Relaxed structures from a DFT study of the gas-phase protolysis TaH2Cp2(OH) + H2O → TaHCp2(OH)2 + H2

They can include metastable forms and fragments. Learned potentials proposed many of the starting structures.

A free molecule (10 C, 13 H, 1 O and 1 Ta atoms, singlet), relaxed in ωB97X-D3(BJ):
25
pbc="F F F"
Ta -0.347 0.118 -0.176
C -0.504 -2.278 0.076
H -1.134 -2.74 0.832
C 0.855 -1.924 0.22
H 1.455 -2.058 1.117
C 1.321 -1.415 -1.037
H 2.327 -1.056 -1.255
C 0.253 -1.488 -1.949
H 0.269 -1.109 -2.968
C -0.893 -1.965 -1.266
H -1.883 -2.112 -1.695
C 1.444 1.507 0.68
H 2.434 1.458 0.228
C 0.961 0.69 1.756
H 1.532 -0.065 2.291
C -0.367 1.075 2.04
H -0.997 0.682 2.834
C -0.722 2.117 1.123
H -1.682 2.626 1.076
C 0.419 2.405 0.334
H 0.451 3.106 -0.496
H -2.066 0.379 -0.498
H -1.534 -0.483 0.934
O -0.359 1.15 -1.938
H -1.23 1.381 -2.264

A free molecule (10 C, 13 H, 2 O and 1 Ta atoms, singlet), relaxed in ωB97X-D3(BJ):
26
pbc="F F F"
Ta -0.043 0.198 0.356
C 1.729 1.496 -0.759
H 1.502 2.544 -0.94
C 2.256 0.963 0.445
H 2.53 1.536 1.329
C 2.314 -0.45 0.312
H 2.708 -1.15 1.045
C 1.776 -0.785 -0.954
H 1.684 -1.794 -1.35
C 1.416 0.424 -1.617
H 0.973 0.507 -2.609
C -2.452 0.225 -0.178
H -2.967 1.162 0.021
C -2.245 -0.812 0.746
H -2.604 -0.834 1.774
C -1.429 -1.809 0.124
H -1.132 -2.758 0.564
C -1.13 -1.359 -1.18
H -0.548 -1.9 -1.922
C -1.724 -0.075 -1.358
H -1.677 0.545 -2.251
H 0.404 -1.164 1.368
O -0.618 2.122 0.422
H -0.648 2.386 1.352
O -0.153 0.739 2.322
H 0.079 0.041 2.938

The reactants' complex (10 C, 15 H, 2 O and 1 Ta atoms, singlet), relaxed in ωB97X-D3(BJ):
28
pbc="F F F"
Ta -0.211 -0.45 0.303
C -0.481 -2.096 -1.433
H -1.304 -2.807 -1.39
C 0.82 -2.283 -0.865
H 1.171 -3.175 -0.351
C 1.576 -1.121 -1.14
H 2.615 -0.959 -0.86
C 0.758 -0.219 -1.897
H 1.027 0.776 -2.249
C -0.482 -0.849 -2.106
H -1.339 -0.391 -2.593
C 0.94 -0.147 2.395
H 1.275 -0.986 3.001
C -0.322 0.519 2.504
H -1.129 0.25 3.182
C -0.303 1.625 1.616
H -1.133 2.3 1.424
C 0.906 1.61 0.898
H 1.178 2.308 0.108
C 1.688 0.516 1.395
H 2.7 0.263 1.088
H -1.553 -1.389 0.977
H 0.106 -1.875 1.231
O -1.917 0.57 -0.295
H -2.746 0.191 -0.004
O -0.886 2.627 -1.678
H -1.428 1.946 -1.211
H -1.524 3.244 -2.05
